First-principles data

Calculations on monoclinic Bi$_{2}$CrSe$_{6}$Tl$_{3}$ [C2/m] with r²SCAN+rVV10 yield a width of the fully spin-polarized energy window below the VBM of 0.03 eV and an energy separation between the spin-up and spin-down conduction band minima of 0.38 eV.
With r²SCAN+rVV10, we obtain for triclinic C$_{26}$H$_{36}$CoN$_{2}$O$_{14}$ [P$\bar{1}$] a width of the fully spin-polarized energy window below the VBM of 0.83 eV and an energy separation between the spin-up and spin-down conduction band minima of 0.44 eV.
Calculations on orthorhombic Ni$_{3}$NpRb$_{2}$S$_{6}$ [Fmmm] with DFT-r2SCAN yield a width of the fully spin-polarized energy window below the VBM of 0.23 eV and an energy separation between the spin-up and spin-down conduction band minima of 0.32 eV.
With DFT-r2SCAN, we obtain for orthorhombic F$_{3}$K$_{2}$ [Imma] a width of the fully spin-polarized energy window below the VBM of 0.00 eV and an energy separation between the spin-up and spin-down conduction band minima of 5.50 eV.
With r²SCAN+rVV10, we obtain for rhombohedral Br$_{6}$EuRb$_{4}$ [R$\bar{3}$c] a width of the fully spin-polarized energy window below the VBM of 3.78 eV and an energy separation between the spin-up and spin-down conduction band minima of 0.06 eV.
Calculations on monoclinic CrO$_{3}$Rb$_{2}$ [C2/c] with r²SCAN+U yield a width of the fully spin-polarized energy window below the VBM of 1.71 eV and an energy separation between the spin-up and spin-down conduction band minima of 0.79 eV.
With r²SCAN+U, we obtain for In2VO5 [Pna21] a width of the fully spin-polarized energy window below the VBM of 1.86 eV and an energy separation between the spin-up and spin-down conduction band minima of 0.14 eV.
Calculations on monoclinic F$_{7}$LuRh [P2$_{1}$] with DFT-r2SCAN yield a width of the fully spin-polarized energy window below the VBM of 0.27 eV and an energy separation between the spin-up and spin-down conduction band minima of 1.96 eV.
Calculations on CsZnUTe3 [Cmcm] with r²SCAN+rVV10 yield a width of the fully spin-polarized energy window below the VBM of 1.51 eV and an energy separation between the spin-up and spin-down conduction band minima of 0.27 eV.
With r²SCAN+U, we obtain for NaEuCu2F8 [I422] a width of the fully spin-polarized energy window below the VBM of 0.64 eV and an energy separation between the spin-up and spin-down conduction band minima of 2.07 eV.
With DFT-r2SCAN, we obtain for hexagonal CuGd$_{3}$S$_{7}$Si [P6$_{3}$] a width of the fully spin-polarized energy window below the VBM of 0.04 eV and an energy separation between the spin-up and spin-down conduction band minima of 0.07 eV.
With r²SCAN+rVV10, we obtain for triclinic C$_{30}$H$_{30}$CoN$_{4}$O$_{10}$ [P$\bar{1}$] a width of the fully spin-polarized energy window below the VBM of 0.30 eV and an energy separation between the spin-up and spin-down conduction band minima of 0.19 eV.
With r²SCAN+rVV10, we obtain for triclinic C$_{13}$H$_{11}$CuN$_{3}$O$_{6}$ [P$\bar{1}$] a width of the fully spin-polarized energy window below the VBM of 0.22 eV and an energy separation between the spin-up and spin-down conduction band minima of 0.64 eV.
With r²SCAN+U, we obtain for monoclinic Cl$_{6}$Pu$_{2}$Tl [C2/m] a width of the fully spin-polarized energy window below the VBM of 3.51 eV and an energy separation between the spin-up and spin-down conduction band minima of 1.50 eV.
Calculations on triclinic F$_{6}$MgO$_{2}$V$_{2}$ [P1] with r²SCAN+U yield a width of the fully spin-polarized energy window below the VBM of 2.12 eV and an energy separation between the spin-up and spin-down conduction band minima of 0.86 eV.
With DFT-r2SCAN, we obtain for rhombohedral Gd$_{2}$O$_{12}$S$_{3}$ [R$\bar{3}$c] a width of the fully spin-polarized energy window below the VBM of 0.02 eV and an energy separation between the spin-up and spin-down conduction band minima of 1.53 eV.